| Compound | System | Theory | Remark | Result |
|---|---|---|---|---|
| O_i in a-In-Zn-O (In:Zn = 5:1) | at a site where it rests at charge 0 as a peroxide ion, with O bonded to Zn at 1.98 Å, Zn at 2.05 Å, In at 2.22 Å, and O bonded to Zn at 2.01 Å, In at 2.42 Å, In at 2.44 Å | HSE06 (relaxed in HSE06) | a learned potential made the glass; not checked against measurements, and a related check on crystals missed; one site in one model; includes a lasting rearrangement of the glass; a lower form of another sort isn't counted | double acceptor level (1−/2−) below Ec 1.05 eV; double acceptor level (1−/2−) above Ev 0.91 eV |
| O_i in a-Ga-Zn-O (Ga:Zn = 5:1) | where the defect of charge 0 is a peroxide species, each O coordinated to Ga and Zn, the first at 1.98 and 2.02 Å, the second at 1.89 and 2.06 Å, respectively | DD-PBE0 | a learned potential made the glass; not checked against measurements, and a related check on crystals missed; a single hole may be bound too weakly; one site in one model; includes a lasting rearrangement of the glass | acceptor level (0/1−) below Ec 1.66 eV; acceptor level (0/1−) above Ev 3.05 eV |
| Cl occupying the oxygen site in a-InGaZnO4 cooled from the melt at 270 K/ps | threefold O site in the pristine host, with Ga at 1.82 Å and In at 2.14 and 2.32 Å | HSE06 (relaxed in HSE06) | a learned potential made the glass; not checked against measurements; one site in one model; one of its charges may have a lower form; includes a lasting rearrangement of the glass | transition level (1+/1−) below Ec -0.47 eV |